orthorhombic Cs2MnTe2 (#72) by DFT (r2SCAN) (remark: doubtful) → harmonic average of the effective mass of holes over crystal directions 1.627 m_0
Ru2CoPd (P4/mmm) by DFT (LDA) (remark: doubtful: it includes the strain energy of another functional's geometry) → formation energy per atom 0.2 eV/atom
NbWMo2Se8 (Imm2), -0.75% biaxial strain in the (010) plane by PBE+D3(BJ) → maximum distance from Se to its first-shell neighbors 2.577 angstrom, (010) out-of-plane strain 0.289 %
GaInN2 (C2/m) by DFT (PBEsol) → average distance from the Ga site to its 6 nearest neighbors 2.220 angstrom
L12 ScAl3, under an applied pressure of 4 GPa by PET-MAD-S 1.6 (machine-learned potential) → atomic volume 16 Å³/atom
GaS, 2D form, uniaxial ΔL/L_0 = +1.6% along the in-plane direction orthogonal to a shortest lattice vector by revPBE+D3(BJ) → IP 6.2 eV
LaRh3B (Pm-3m), +2.25% uniaxial strain along [001] by MACE-MPA-0 (machine-learned potential) → E_strained − E_unstrained 4.466 meV per atom, axial stress under uniaxial loading (tensile positive) 4.001 GPa
hexagonal Y5Si3H (#193) by DFT (PBE) → D_calc 4.531 g/cm3, average nearest-neighbour interatomic distance 2.812 angstrom, a-axis lattice constant 8.464 angstrom, c 6.258 angstrom, average distance from the H site to its 6 nearest neighbors 2.635 angstrom